Within r²SCAN, Al3TiZr4 (Fmmm) is found to have an E_form of -0.37 eV per atom.

Within r²SCAN, Cl6CsKNaY (F-43m) is found to have an E_form of -2.42 eV per atom.

Within TM, Cd5S8Zn3 (Pm) (remark: doubtful: it includes the strain energy of another functional's geometry) is found to have an E_form of -0.65 eV per atom.

Ta4V6GaSi (P-3m1) was studied in GGA-PBEsol, where its E_form equals -0.28 eV per atom.